DFT results

With DFT-r2SCAN, we obtain for As in Al at 400 K an intergranular segregation free energy of -0.514 eV, a strongest segregation energy of -0.600 eV and a solute misfit volume of 3.056 Å^3.
Calculations on a rutile RuO₂ (100)/rhombohedral Bi₂Te₃ (0001) junction with r²SCAN+rVV10 (remark: this method failed a lab check: work of separation) yield a W_sep of 0.28 J/m2.
Calculations on P-31m PbSb2O6(10-12) on Ibam SiS2(110) with r²SCAN+rVV10 yield a W_sep of 0.26 J/m2, a closest atomic contact across the interface of 2.86 Å and an interface dipole Δ of 0.94 eV.
Calculations on orthorhombic GeSe (100) on hexagonal K₃Sb (0001) with r²SCAN+rVV10 with HSE06 band edges yield a ΔE_v (film relative to the substrate) of -0.83 eV and a ΔE_c (film relative to the substrate) of -0.37 eV.